{"formula": "thermal atomic layer deposition of Rh on Rh(111) from RhH(CO)4 and H2, with RhH(CO)4 dosed first", "case": "doses: 10 Pa for 2 s then 100 Pa for 10 s, with 5 s purges", "xc": "a mean-field microkinetic model on r2SCAN+rVV10//rev-vdW-DF2 (worse than guessing on published processes)", "remark": "this model missed its lab check; the model has no sink for the precursor's carbon, so any that stays limits growth; the slab's lower magnetic state isn't used; unlimited, CVD-like growth from an endless supply of gas, with solid C favoured", "net Rh atom uptake per ALD cycle at 200 °C [atoms/nm²]": 640}